Task: estimate the LAK on r2SCAN geometries result for Cd-substituted 3C-SiC (F-43m) at a doping level of 1.5×10²¹ atoms/cm³ (3.12% of C lattice positions) (neutral dopants in a periodic supercell, undoped r2SCAN lattice parameters, without SOC) (remark: not checked against measurements; its carriers are neither clearly free nor bound).
Answer: calculated average energy of the lowest majority-spin dopant band in the gap above the VB edge 1.66 eV, calculated onset of the lowest majority-spin impurity band in the gap relative to E_VBM 1.52 eV, calculated top of the lowest majority-spin impurity band in the gap above the valence band edge 1.99 eV, fractional occupation of the lowest-energy majority-spin impurity band in the gap 100 %, share on Cd of the lowest majority-spin impurity band in the gap 29 % and fraction on the neighbours of Cd of the lowest majority-spin impurity band in the gap 28 %

Q: What does TASK on r2SCAN geometries give for cubic BN (F-43m) with Si on 1.56% of the N sites (1.3×10²¹ cm⁻³) (periodic array of neutral dopants, at the undoped r2SCAN lattice, site symmetry 3m, no spin-orbit coupling) (remark: not checked against measurements; another form is close in energy, and other methods may prefer it)?
A: The calculated average energy of the lowest majority-spin dopant band in the gap above the VB edge is 1.34 eV, the calculated onset of the lowest majority-spin impurity band in the gap relative to E_VBM is 1.11 eV, the calculated top of the lowest majority-spin impurity band in the gap above the valence band edge is 1.68 eV, the fractional occupation of the lowest-energy majority-spin impurity band in the gap is 100 %, the share on Si of the lowest majority-spin impurity band in the gap is 25 % and the fraction on the neighbours of Si of the lowest majority-spin impurity band in the gap is 31 %.

Task: estimate the LAK on r2SCAN+rVV10 geometries result for P-3m1 HfS₂ doped with 6.2×10^20 cm^-3 V on Hf sites (4.17% substitution) (bulk layered host at its undoped r2SCAN+rVV10 lattice constants, regularly spaced neutral dopants, without spin-orbit effects) (remark: not checked against measurements).
Answer: calculated average energy of the lowest majority-spin dopant band in the gap above the VB edge 0.14 eV, calculated onset of the lowest majority-spin impurity band in the gap relative to E_VBM 0.08 eV, calculated top of the lowest majority-spin impurity band in the gap above the valence band edge 0.20 eV, fractional occupation of the lowest-energy majority-spin impurity band in the gap 50 %, share on V of the lowest majority-spin impurity band in the gap 71 % and fraction on the neighbours of V of the lowest majority-spin impurity band in the gap 14 %

Q: What does HSE06 on r2SCAN geometries give for 4H-SiC:Cd (P63mc, [Cd] = 3.0×10²¹ cm⁻³, 6.25% of Si sites) (neutral dopants periodically arranged on hexagonal sites (4 C neighbors, symmetry 3m), undoped lattice constants from r2SCAN, SOC omitted) (remark: not checked against measurements; another form is close in energy, and other methods may prefer it; the valence band edge is ill-defined)?
A: The calculated average energy of the lowest majority-spin dopant band in the gap above the VB edge is 0.31 eV, the calculated onset of the lowest majority-spin impurity band in the gap relative to E_VBM is -0.05 eV, the calculated top of the lowest majority-spin impurity band in the gap above the valence band edge is 1.31 eV, the fractional occupation of the lowest-energy majority-spin impurity band in the gap is 89 %, the share on Cd of the lowest majority-spin impurity band in the gap is 20 % and the fraction on the neighbours of Cd of the lowest majority-spin impurity band in the gap is 45 %.